First-principles data

compound & case & theory & distance between the phosphorus solute and its closest silver neighbor [Å] & atoms-in-molecules (AIM) charge of the P solute atom [e] & Voronoi atomic volume of segregated P [Å^3] \\
\hline
P impurity at the Sigma 11 (113) symmetric tilt boundary about [1$\bar{1}$0] in fcc Ag & most stable site, one solute atom per 0.70 nm² & r2SCAN meta-GGA & 2.67 & -0.47 & 17.2 \\